Computed values

| compound | case | method | remark | W 4f7/2 core-level binding energy relative to E_F (calibrated against one experimental peak) [eV] | ΔBE(W 4f7/2) vs. the substrate peak [eV] |
|---|---|---|---|---|---|
| adsorbate-free W (110) facet | surface W atom (bonded to 10 W, and to 2 C of the adsorbate; 0.1 Å above the adsorbate-free surface's top heavy atom) beside intact adsorbed Mo(C6H6)2, surface concentration Γ = 0.88 nm⁻² | PBEsol ΔSCF on r2SCAN+rVV10 geometries | its lab check passed, but had no case like this; partly dissociated, with a bond stretched by over 18% | 31.14 | -0.26 |